DFT results

Calculations on tetragonal ZnGa2SnP4 in I-42m (temperature: 500) with r²SCAN yield a lattice thermal conductivity along c at 500 K by the Boltzmann equation in r2SCAN of 26.06 W/(m K). With r²SCAN, we obtain for ilmenite-type CaSnO3 (temperature: 500) a lattice thermal conductivity along c at 500 K by the Boltzmann equation in r2SCAN of 5.23 W/(m K). With r2SCAN+rVV10, we obtain for rhombohedral K3Nd4InTe8 in R-3m (temperature: 500) a lattice thermal conductivity along c at 500 K by the Boltzmann equation in r2SCAN of 0.63 W/(m K).